Computed values

| crystal | space group | functional | net moment [μB per atom] |
|---|---|---|---|
| scheelite-type BaWO4 | I41/a | HSE06 | 0.00 |
| ScPdZn | Pnma | r²SCAN | 0.00 |
| InMg$_{2}$CuSe$_{4}$ | No. 31 | r2SCAN+rVV10 | 0.00 |
| Hf$_{6}$O | No. 148 | r²SCAN | 0.00 |
| NiPt$_{2}$Ge | No. 69 | r²SCAN | 0.00 |
| Co$_{3}$Fe$_{2}$Mn | No. 123 | revTPSS | 2.30 |
| V$_{2}$CaO$_{5}$ | No. 59 | r²SCAN | 0.00 |
| BiPd$_{4}$As$_{3}$ | No. 44 | r2SCAN+rVV10 | 0.00 |
| MnP-type NiSi | Pnma | PBEsol | 0.00 |
| HfGe | No. 63 | r²SCAN | 0.00 |
| GaMg$_{6}$Ge$_{2}$ | No. 189 | r2SCAN+rVV10 | 0.00 |
| Mg$_{2}$Na$_{3}$SbO$_{6}$ | No. 12 | r2SCAN+rVV10 | 0.00 |